Calculated properties

Calculations on RbLiSnF6 (space group P312) with HSE12 yield a m_e* of 0.70 m_0.
With HSE06 hybrid DFT, we obtain for Zn at the In position in Sc3In2Al2N7 (space group R-3m) (Zn doping level: 16.7%) (remark: doubtful) a net spin magnetic moment per cell of 0.111 μB and a max. atomic spin moment m_s of 0.007 μB.
Calculations on a (010) slab of Y2IrGe (space group P2_1/m) (8.2 Å thick film) with PET-OMAD-S (machine-learned potential) yield a specific surface energy of 1.33 J/m².
Calculations on Be3Cd12As2Se13 (space group I-4) (dopants far apart) with r2SCAN+D4 (remark: doubtful: the moment doesn't fit the electron count, so bands are partly filled on this k-mesh) yield a net spin magnetic moment per cell of 1.849 μB and a max. atomic spin moment m_s of 0.280 μB.
Calculations on a (010) slab of Ag3AuS2 (space group Ibam) (19.0 Å thick film) with DFT (PBEsol) yield a specific surface energy of 0.27 J/m².
Calculations on a neutral Zr vacancy in Ra2ZrO4 (space group I4/mmm) (35 atoms/cell) with HSE06 hybrid DFT yield a calculated largest energy gap near the Fermi level of 3.163 eV, a calculated electronic gap between occupied and empty levels of 0.000 eV, a net spin magnetic moment per cell of 4 μB and a max. atomic spin moment m_s of 0.719 μB.
Calculations on YCu2Zn (space group Pnma) with r2SCAN+SOC yield a formation energy from the elements of -0.28 eV atom⁻¹.
Calculations on SrCaHgP2 (space group Cmc2_1) with MACE-MPA-0 (machine-learned potential) yield a G_Hill of 27.70 GPa, a Hill-averaged Young's modulus of 70.08 GPa, a Poisson's ratio (Voigt–Reuss–Hill average) of 0.265, a speed of sound (longitudinal, polycrystalline) of 4.113 km/s, a speed of sound (shear waves, polycrystal) of 2.325 km/s and a Debye characteristic temperature from elastic data of 262.3 K.
With DFT (PBEsol), we obtain for Zn at the Co position (site 1 of 2) in C14 TaCo2 (space group P6_3/mmc) (1/24 substitution) a density of states N(E) averaged over approximately E_F ± 0.4 eV of 1.373 states/eV per atom, a spin polarization near the Fermi level of -5.23 %, a net spin magnetic moment per cell of 4.556 μB and a max. atomic spin moment m_s of 0.613 μB.
Calculations on Ga at the Mg position in MgCd2HgSe4 (space group I-42m) (Ga doping level: 12.5%) with HSE06 hybrid DFT yield a calculated largest energy gap near the Fermi level of 1.398 eV and a calculated electronic gap between occupied and empty levels of 0.000 eV.
Calculations on a (11-20) slab of La2PdCuGe2 (space group P-6m2) (6.4 Å thick film) with optB88-vdW (remark: doubtful: it includes the strain energy of another functional's geometry) yield a specific surface energy of 1.40 J/m².
With r2SCAN+rVV10, we obtain for Ca at the Ba position in Ba2Au3SnSb4 (space group C222) (1/6 substitution) a density of states N(E) averaged over approximately E_F ± 0.4 eV of 0.306 states/eV per atom.
With TASK, we obtain for a freestanding sheet of Mo2SeS3 (remark: doubtful) a CBM depth below vacuum of 4.24 eV.
Calculations on Y6AlTe2 (space group P-62m) with DFT (PBEsol) yield a C33 of 71.22 GPa, a C44 of 44.44 GPa, a Poisson's ratio (Voigt–Reuss–Hill average) of 0.289, a speed of sound (longitudinal, polycrystalline) of 4.188 km/s, a speed of sound (shear waves, polycrystal) of 2.282 km/s and a Debye characteristic temperature from elastic data of 252.7 K.
Calculations on a sheet of Bi2Te3 (space group R3m) (1 layer) with HISS yield a valence band maximum below the vacuum level of 5.87 eV. In the lab, Bi2Te3 (R-3m) shows an ionisation energy of 5.3 eV (photoemission threshold).
Calculations on a (100) slab of chromium phosphide (space group I4_1md) (6.0 Å thick film) with DFT (PBEsol) (remark: doubtful) yield a specific surface energy of 2.63 J/m².